Within one-shot HSE06 on r2SCAN+rVV10 orbitals and geometries, a freestanding HfO2 membrane with (001) faces and 6 cation layers, derived from the monoclinic P21/c polymorph (Lu-doped on Hf sites in a 2×1 cell, 2 Lu and 1 O vacancy per 53 Å² cell, bare, dopants in the outermost cation layer) (remark: not checked against measurements) is found to have a solution energy (taking up bixbyite Lu2O3 and giving off monoclinic HfO2) of 0.025 eV per Lu.